DFT results

With HSE06 hybrid DFT, we obtain for an O vacancy near the interface of monoclinic HfO2(001) on amorphous SiO2 (0.2 Å into the monoclinic HfO2 from interface 1, at a site bonded to 2 Hf + 1 Si) (remark: one site in one model; this method missed its lab check) a vertical level above valence band of monoclinic HfO2 (charge 0 to -1) of 6.09 eV, a relaxation energy after the vertical transition (charge 0 to -1) of 0.77 eV, a vertical level above valence band of monoclinic HfO2 (charge -1 to 0) of 4.13 eV, a relaxation energy after the vertical transition (charge -1 to 0) of 1.19 eV and a mass-weighted displacement ΔQ between the charge states (0/-1) of 4.7 amu^½ Å.